Task: estimate the OFR2 result for BaMg2InGa (I4mm).
Answer: average DOS within approximately ±0.2 eV of the Fermi level 0.487 states/eV per atom

Q: What does r²SCAN give for Ca2Bi2O7 (P-1)?
A: The D_calc is 5.750 g/cm3, the mean nearest-neighbour (NN) spacing is 2.054 angstrom, the a is 7.075 angstrom, the cell parameter along the b axis is 7.460 angstrom, the cell parameter along the c axis is 7.598 angstrom and the average Bi-site bond length (first coordination sphere) is 2.037 angstrom.

Q: What does r2SCAN+D3(BJ) give for monoclinic La2SrBaI10 (C2, No. 5) (remark: doubtful: it includes the strain energy of another functional's geometry)?
A: The formation energy from the elements is -2.10 eV atom⁻¹.

Q: What does PET-OMAD-S (machine-learned potential) give for YIn3GaN5 (R3m)?
A: The second-order elastic constant C44 is 23.42 GPa, the isotropic Poisson ratio (VRH) is 0.360, the polycrystalline P-wave velocity is 5.415 km s⁻¹, the polycrystalline transverse sound velocity is 2.530 km s⁻¹ and the elastic Debye temperature θ_D is 342.7 K.